Calculations on a Nb_Zr-Cl_O pair in baddeleyite (zirconium(IV) oxide) (charge -1, spin 1/2, on the O site with 3 Zr at a mean 2.09 Å, about C1 symmetry, nucleus: Zr with 7 O at 2.06 to 2.30 Å, 3.4 Å from the atom with the most spin) with r²SCAN on HSE06 geometries (remark: hardly checked against measurements for such a metal; the isotropic part is numerically unsure by about 3 MHz; the isotropic part lacks core polarization; in a test radical the isotropic part was over 25% off the all-electron value) yield an a_iso(⁹¹Zr) of -4.83 MHz.

With DFT-HSE06, we obtain for a V_O-Sr_Hf pair in hafnium zirconate in Pc (polar orthorhombic phase, Hf and Zr in alternate (001) planes, charge -1, spin 1/2, on the O site with 2 Hf and 1 Zr at a mean 2.11 Å, about C1 symmetry, nucleus: Zr with 7 O at 2.04 to 2.27 Å, 3.53 Å from the atom with the most spin) (remark: the isotropic part is numerically unsure by about 3 MHz; the isotropic part lacks core polarization) an a_iso(⁹¹Zr) of -15.0 MHz.